{"formula": "Y4CoSc3W4O24(310)", "sg": "P1, triclinic", "case": "no spin", "xc": "r2SCAN+rVV10", "surface energy [J/m²]": 1.26}